DFT results

Within rev-vdW-DF2, Ag2TeBr6 (R-3) is found to have a formation energy per atom of -0.6 eV/atom.
Within LDA, ordered Ga<sub>0.5</sub>Al<sub>0.5</sub>Bi (Pmm2, orthorhombic) (remark: doubtful: it includes the strain energy of another functional's geometry) is found to have a formation energy per atom of 0.1 eV/atom.
Sn2Se (P63/mmc) was studied in optPBE-vdW, where its formation energy per atom equals -0.1 eV/atom.
Zn<sub>3</sub>Mg<sub>3</sub>SeTe<sub>5</sub> (P3m1, trigonal) was studied in LDA, where its formation energy per atom equals -0.5 eV/atom.
MgCa<sub>3</sub>Ge<sub>6</sub> (Pm, monoclinic) was studied in rSCAN (remark: doubtful: it includes the strain energy of another functional's geometry), where its formation energy per atom equals -0.3 eV/atom.
Ba2Al2O5 (Immm) was studied in HSE06, where its formation energy per atom equals -2.8 eV/atom.
Within PET-OMat-S (machine-learned potential), Sc5PdGe4 (P4/mmm) is found to have a formation energy per atom of -0.7 eV/atom.
SnAu<sub>2</sub>Lu (Fm-3m, cubic) was studied in MACE-MPA-0 (machine-learned potential), where its formation energy per atom equals -0.6 eV/atom.
Within mBEEF, Zn<sub>2</sub>Fe<sub>2</sub>LaC (P4/mmm, tetragonal) is found to have a formation energy per atom of -0.1 eV/atom.
CrV<sub>2</sub>N (P6<sub>3</sub>/mmc, hexagonal) was studied in r²SCAN (remark: doubtful: a missing or small moment may come from starting with too little spin, or none), where its formation energy per atom equals -0.5 eV/atom.
Ga<sub>2</sub>CuAg<sub>2</sub> (I4mm, tetragonal) was studied in vdW-DF3-opt1, where its formation energy per atom equals 0.0 eV/atom.
Within r²SCAN+D3(BJ), VSn2S4Se2 (P-3m1) is found to have a formation energy per atom of -0.6 eV/atom.
TaHf<sub>3</sub>Se<sub>8</sub> (R-3m, rhombohedral) was studied in PBEsol (remark: doubtful: it includes the strain energy of another functional's geometry), where its formation energy per atom equals -1.2 eV/atom.
Within r²SCAN+rVV10, Cu9Zn2 (C2/m) (remark: doubtful: it includes the strain energy of another functional's geometry) is found to have a formation energy per atom of -0.1 eV/atom.
Within r²SCAN+D3(BJ)-ATM+SOC, C<sub>4</sub>N<sub>5</sub>Se<sub>3</sub> (P-1, triclinic) (remark: doubtful: it includes the strain energy of another functional's geometry) is found to have a formation energy per atom of 0.5 eV/atom.
Within SevenNet-0+D3(BJ) (machine-learned potential), La3AgO6 (P2/m) is found to have a formation energy per atom of -2.7 eV/atom.
Within SCAN, Hf<sub>2</sub>AgCuK<sub>2</sub>Se<sub>6</sub> (Amm2, orthorhombic) (remark: doubtful: it includes the strain energy of another functional's geometry) is found to have a formation energy per atom of -1.2 eV/atom.
Within HSE06, HgPb<sub>4</sub>Se<sub>5</sub> (I4/mmm, tetragonal) (remark: doubtful: it includes the strain energy of another functional's geometry) is found to have a formation energy per atom of -0.5 eV/atom.
Au<sub>5</sub>Ni<sub>4</sub> (I4/mmm, tetragonal) was studied in PBEsol, where its formation energy per atom equals 0.1 eV/atom.
Within PET-OMat-S (machine-learned potential), CrCoSb (Pnma, orthorhombic) (remark: doubtful: it relaxed to a cell whose proportions differ from the given one's by over 8%) is found to have a formation energy per atom of 0.2 eV/atom.
InKSe<sub>2</sub> (I-42d, tetragonal) was studied in HSE06, where its formation energy per atom equals -1.0 eV/atom.
Ga<sub>2</sub>Mo<sub>5</sub>C<sub>3</sub> (R-3m, rhombohedral) was studied in PBEsol, where its formation energy per atom equals -0.1 eV/atom.
Within OFR2, Ni<sub>3</sub>TiGe<sub>2</sub> (P6<sub>3</sub>/mmc, hexagonal) (remark: doubtful: it includes the strain energy of another functional's geometry) is found to have a formation energy per atom of -0.4 eV/atom.
TaZrRuN<sub>2</sub> (R3m, rhombohedral) was studied in r²SCAN, where its formation energy per atom equals -0.9 eV/atom.
Within PBEsol+D3, Cs<sub>3</sub>H<sub>2</sub>F (Cmcm, orthorhombic) is found to have a formation energy per atom of -1.1 eV/atom.
Within r²SCAN, Fe<sub>7</sub>Mn (Fm-3m, cubic) is found to have a formation energy per atom of 0.1 eV/atom.
Ti<sub>4</sub>GeSe<sub>10</sub> (P-3m1, trigonal) was studied in rev-vdW-DF2, where its formation energy per atom equals -0.9 eV/atom.
Within RPA@r²SCAN, Ni<sub>2</sub>Pd<sub>2</sub>W (C2/m, monoclinic) is found to have a formation energy per atom of 0.0 eV/atom.
Within HSE06, ilmenite SnCdO<sub>3</sub> is found to have a formation energy per atom of -1.5 eV/atom.
AgY<sub>2</sub>Mg (P4/mmm, tetragonal) was studied in r²SCAN, where its formation energy per atom equals -0.2 eV/atom.
Al<sub>6</sub>Mn<sub>5</sub> (Immm, orthorhombic) was studied in r²SCAN (remark: doubtful), where its formation energy per atom equals -0.3 eV/atom.
Within r²SCAN+D3(BJ)+SOC, Mg4Pd3Cu (Cmcm) (remark: doubtful: it includes the strain energy of another functional's geometry) is found to have a formation energy per atom of -0.6 eV/atom.